DFT results

## Mo2 Sc1 Ta1 [P2/m], (001) biaxial strain, ε = -2%
PBE results
DOS within ~0.2 eV of EF: 0.898 states/eV per atom
average Fermi velocity: 4.322 10⁵ m/s
strain energy per atom: 12.20 meV per atom
average in-plane stress (tensile positive): -5.619 GPa

## Hf1 N4 Si3 [P4/mmm]
optB88-vdW results
DOS within ~0.2 eV of EF: 0.346 states/eV per atom

## Nb2 Se6 Ta1 [C2/m], (001) biaxial strain, ε = -1.5%
PBEsol results
DOS within ~0.2 eV of EF: 0.410 states/eV per atom

## MgSiPAs [R3m], +3% biaxial strain in the (0001) plane, other dimensions held
PBE+D3(BJ) results
remark: doubtful: the cell isn't fully relaxed
DOS within ~0.2 eV of EF: 0.319 states/eV per atom
average Fermi velocity: 2.937 10⁵ m/s
strain energy per atom: 12.17 meV per atom
average in-plane stress (tensile positive): 2.855 GPa

## K2MoCl6 (potassium hexachloromolybdate(IV)) [Fm-3m], +2.25% biaxial strain in (111), no Poisson relaxation
PBE results
DOS within ~0.2 eV of EF: 0.591 states/eV per atom
spin polarisation in the vicinity of the Fermi level: 100 %
maximum local spin moment: 1.696 μB

## Al1 In1 P1 Sb1 [R3m], at the lattice parameters of InGaPSb
PBEsol results
DOS within ~0.2 eV of EF: 0.079 states/eV per atom

## Ni3 Pd2 Pt1 Si3 [Pm], (001) biaxial strain, ε = +2%
PBE results
DOS within ~0.2 eV of EF: 0.254 states/eV per atom
strain energy per atom: 4.938 meV per atom
average in-plane stress (tensile positive): 2.970 GPa

## Fe1 Mn1 Ni1 [P3m1], under uniaxial strain of -2.25% in the [0001] direction
optB88-vdW results
DOS within ~0.2 eV of EF: 1.345 states/eV per atom
average Fermi velocity: 2.707 10⁵ m/s
strain energy per atom: 7.539 meV per atom
axial stress under uniaxial loading (tensile positive): -10.32 GPa

## Nb2C [P-3m1]
r2SCAN results
DOS within ~0.2 eV of EF: 0.336 states/eV per atom

## Cl3 P3 Pb2 Ti2 [P-6m2], at 1.5 GPa
PBE results
DOS within ~0.2 eV of EF: 0.382 states/eV per atom

## C2 Ta1 Ti1 [P4/mmm], at 15 GPa
PBEsol results
DOS within ~0.2 eV of EF: 0.281 states/eV per atom
average Fermi velocity: 7.196 10⁵ m/s

## Pb1 S3 Sr1 [R3m]
PBEsol results
DOS within ~0.2 eV of EF: 0.268 states/eV per atom

## Cd1 Ge1 O5 Sr2 [Pmm2], at the lattice parameters of Ba2CdGeO5
r2SCAN+rVV10 results
DOS within ~0.2 eV of EF: 0.133 states/eV per atom

## In2NSb [R3m]
PBEsol results
DOS within ~0.2 eV of EF: 0.367 states/eV per atom
average Fermi velocity: 5.263 10⁵ m/s

## Mo1 N2 Zr1 [P-3m1], (11-20) biaxial strain, ε = -1.5%
r2SCAN+D3(BJ) results
DOS within ~0.2 eV of EF: 0.322 states/eV per atom
strain energy per atom: 9.749 meV per atom
average in-plane stress (tensile positive): -9.617 GPa

## B1 scandium antimonide, under uniaxial strain of -1% in the [001] direction
PBE results
DOS within ~0.2 eV of EF: 0.181 states/eV per atom
average Fermi velocity: 7.065 10⁵ m/s

## HgF (mercurous fluoride) [F-43m]
rev-vdW-DF2 results
DOS within ~0.2 eV of EF: 0.422 states/eV per atom
average Fermi velocity: 5.793 10⁵ m/s
relative energy vs. the I4/mmm polymorph: 393.4 meV per atom

## Ag2 Al1 Co1 [R-3m]
PBE results
DOS within ~0.2 eV of EF: 0.664 states/eV per atom
average Fermi velocity: 3.933 10⁵ m/s
spin polarisation in the vicinity of the Fermi level: -52.64 %
maximum local spin moment: 1.869 μB

## Se4 Sn1 Ta1, isolated sheet, +2% in-plane biaxial strain
PBEsol results
DOS within ~0.2 eV of EF: 0.458 states/eV per atom

## Co1 Ni1 Pt1 [P3m1]
PBEsol results
DOS within ~0.2 eV of EF: 1.174 states/eV per atom
average Fermi velocity: 3.270 10⁵ m/s
spin polarisation in the vicinity of the Fermi level: -70.28 %
maximum local spin moment: 1.820 μB

## As1 Ga1 N1 Sc1 [P3m1], at the lattice parameters of GaAlNAs
r2SCAN results
DOS within ~0.2 eV of EF: 0.075 states/eV per atom

## WCu [P4/nmm], on the lattice of TiCu
r2SCAN results
DOS within ~0.2 eV of EF: 0.575 states/eV per atom
average Fermi velocity: 3.978 10⁵ m/s

## CoB [Pnma], at 2.5 GPa
PBE results
remark: doubtful
DOS within ~0.2 eV of EF: 0.190 states/eV per atom

## Nb1 S3 Se1 Ta1 [P3m1], (0001) biaxial strain, ε = +1.6%
PBEsol results
DOS within ~0.2 eV of EF: 0.851 states/eV per atom

## Au3 Co3 Sn2 [Amm2]
PBEsol results
DOS within ~0.2 eV of EF: 1.175 states/eV per atom
spin polarisation in the vicinity of the Fermi level: -64.62 %
maximum local spin moment: 1.553 μB

## Ca2 La1 N4 Ta1 [I-4m2]
PBE results
remark: doubtful
DOS within ~0.2 eV of EF: 0.045 states/eV per atom

## Fe1 Ni6 Pt1 [Pmm2], (010) biaxial strain, ε = +2%
revPBE results
DOS within ~0.2 eV of EF: 1.275 states/eV per atom
spin polarisation in the vicinity of the Fermi level: -71.28 %
maximum local spin moment: 2.963 μB

## VWSSe3 [P3m1]
rev-vdW-DF2 results
DOS within ~0.2 eV of EF: 0.360 states/eV per atom
spin polarisation in the vicinity of the Fermi level: -40.68 %
maximum local spin moment: 0.715 μB

## W3Mo [Pm-3n]
PBE results
DOS within ~0.2 eV of EF: 0.342 states/eV per atom

## Bi2 Ge1 Te4 [R-3m]
r2SCAN results
remark: doubtful
DOS within ~0.2 eV of EF: 0.245 states/eV per atom

## Co2 Mn1 Ni1 [I4/mmm]
PBE results
remark: doubtful
DOS within ~0.2 eV of EF: 1.347 states/eV per atom
spin polarisation in the vicinity of the Fermi level: -43.25 %

## Co1 Fe1 Pd1 Rh1 [Pmmm]
LDA results
DOS within ~0.2 eV of EF: 1.179 states/eV per atom
average Fermi velocity: 2.912 10⁵ m/s
spin polarisation in the vicinity of the Fermi level: -9.98 %
maximum local spin moment: 2.776 μB